Computed values

Q: What does r2SCAN+rVV10 give for a surface Ta atom (bonded to H and 10 Ta, and to C and Si of the adsorbate; 0.2 Å above the adsorbate-free surface's top heavy atom) beside the adsorbed product of the step SiHMe3 → SiMe3* + H* on adsorbate-free Ta(110) (coverage = 0.81/nm2) (remark: the product may have lower forms)?
A: The interatomic distance between bonded Ta and H atoms is 2.17 Å, the shortest Ta–Ta bond is 2.81 Å, the Ta-Ta bond length (max) is 3.35 Å, the Ta(surface)-C(adsorbate) bond distance is 2.66 Å and the Ta(surface)-Si(adsorbate) bond distance is 2.78 Å.